MACE-MPA-0 (machine-learned potential) gives orthorhombic RhPt3 (space group Pmmn) a B_0 of 223 GPa.
HSE06+D3 gives C6Cl6 (space group P21/c) (remark: doubtful) a m_h* (harmonic average over directions) of 2.357 m₀.
LDA gives NbCu2Al (space group Fm-3m) a volume of 13.4 Å^3/atom.
r²SCAN predicts that orthorhombic BAl6P2As5 (space group Imm2) has a maximum first-shell bond length around aluminum of 2.434 Å.
MACE-MPA-0 (machine-learned potential) predicts that In4AlP3Sb2 (space group Imm2) has a lowest zone-centre optic mode frequency (negative when imaginary) of 36.25 cm⁻¹.
PBEsol+DMFT predicts that tetragonal Ta4FeIr3 (space group I4/mmm) (at the lattice parameters of Hf4FeIr3) has a computed band gap E_g of 0.00 eV.
SevenNet-l3i5 (machine-learned potential) predicts that cubic HfNi4Li (space group F-43m) has a B_0 of 176 GPa.
r²SCAN+D3(BJ) predicts that orthorhombic SO2 (sulphur dioxide) (space group Aea2) has a m_h* (harmonic average over directions) of 1.850 m₀.
HISS gives cubic Ca6In2O (space group Fm-3m) a N(E) within ~0.2 eV of E_F of 0.866 states/eV per atom.
PBEsol predicts that rhombohedral SrLu2HfO6 (space group R-3) (+2% equibiaxial strain in (0001), other strain components zero) has a computed band gap E_g of 3.71 eV.
optB88-vdW predicts that tetragonal Zn2GaPN4 (space group I-4) has a m_h* (harmonic average over directions) of 1.026 m₀.
TASK gives rhombohedral NiCo2HfO6 (space group R3) ((0001) in-plane biaxial strain of +2.4%) a computed band gap E_g of 0.00 eV.